{"formula": "Nb₃MoAl₄", "sg": "No. 2", "xc": "PBEsol", "density [g/cm³]": 6.078, "mean distance to the nearest neighbour [Å]": 2.707, "lattice constant a [Å]": 6.717, "lattice constant b [Å]": 6.727, "lattice constant c [Å]": 6.728}